Formula  Space group  Method  Hole Fröhlich coupling constant α  Large hole polaron binding energy [meV]  Hole large-polaron effective mass [m0]  Average LO phonon energy [meV]  Zero-frequency permittivity ε(0) used in polaron modelling
LuRbSe3Zn  Cmcm, orthorhombic  r2SCAN+rVV10  2.16  47.8  0.969  22  10.6